r²SCAN ΔSCF on r²SCAN+rVV10 geometries gives an N atom (in NH2; bonded to 2 H, and to 2 Al of the surface) of the adsorbed product of the step NH3 → NH2* + H* (NH3 dissociates at a bond to H) on bare Al(111) surface (coverage 0.91 per nm²) (remark: its lab check passed, but had no case like this; the product may have lower forms) a N 1s BE (vs. EF, one-point calibration to experiment) of 398.57 eV.
r²SCAN ΔSCF on r²SCAN+rVV10 geometries gives an N atom (bonded to 2 C and Ta) of intact adsorbed Ta(NtBu)(NEt2)3 on bare Mo(110) surface (coverage 0.65 per nm²) (remark: its lab check passed, but had no case like this) a N 1s BE (vs. EF, one-point calibration to experiment) of 397.91 eV.